First-principles data

According to linear response in r²SCAN, alpha-La₃Al₁₁ has a λe-ph of 0.27.

At the r2SCAN level, Ca₂BiScO₆ [P2₁/c] shows a phonon thermal conductivity κph in the direction where it is highest, from the Boltzmann equation with r2SCAN at 300 K of 4.59 W m⁻¹ K⁻¹.

At the r²SCAN+rVV10 level, monoclinic Ga₂S₃ [Cc] shows a formation enthalpy of -0.82 eV per atom. In the lab, it shows a formation enthalpy of -516.3 kJ/mol (298 K).

According to r2SCAN, the (20-23) surface of ZrAuGa [P-6m2] has a surface formation energy of 1.73 J m-2.

According to r2SCAN, AgCd₂AlS₄ [I4̄2m] has a computed electronic band gap of 1.80 eV.

At the r2SCAN level, the Ca₂Pd₃Al (112̄3) surface [R3̄m] shows a work function φ of 3.34 eV.

At the r²SCAN+U level, PrCrTeO₆ [P3̄1c] (remark: 4f moments left out) shows a magnetization M of 0.00 Bohr magnetons per atom.

At the r²SCAN+U level, Cr₂O(PO₄) [Pnma] (temperature: 300, grain: 50) shows a four-phonon contribution to the total scattering rate of heat-carrying phonons at 300 K (BTE, r2SCAN+U) of 9.0 %, a MFP above which phonons contribute half of κL at 300 K from the Boltzmann transport equation with r²SCAN+U of 45.2 nm and a ratio of polycrystalline (50 nm grains) to single-crystal lattice thermal conductivity at 300 K in r2SCAN+U of 54.2 %.